Compound  Space group  Method  B$_0$ [GPa]  expt.
Zr$_3$PdZn$_3$  No. 44  r2SCAN meta-GGA  115  -
Sr$_5$Pd$_2$Sn  No. 140  r2SCAN meta-GGA  32  -
La4Pt2Ag5  P2/m  r2SCAN meta-GGA  64  -
Ca2AlMoO6  P21/c  r²SCAN+U  188  -
Pd$_2$Au$_3$  No. 63  r2SCAN meta-GGA  164  -
NbTe$_3$  No. 63  r²SCAN+rVV10  43  -
Y$_2$ZrTe$_4$  No. 12  r²SCAN+rVV10  50  -
LaIrIn  Pnma  r2SCAN meta-GGA  103  -
KCo5S8  C2/m  r2SCAN meta-GGA  84  -
BaAuSbSe3  P21/m  r²SCAN+rVV10  40  -
Pt2InSe3  P-3m1  r2SCAN meta-GGA  52  -
YTiO3  Cc  r²SCAN+U  145  YTiO3 (GdFeO3-type perovskite, Pnma): bulk modulus 163 GPa (isothermal, from high-pressure compression)
SrCa$_5$Zn$_6$  No. 65  r2SCAN meta-GGA  35  -
Sr$_2$Rh$_4$GaAs$_3$  No. 115  r2SCAN meta-GGA  121  -
Bi$_2$CuMnO$_6$  No. 5  r²SCAN+U  116  -
IrB$_3$  No. 187  r2SCAN meta-GGA  303  -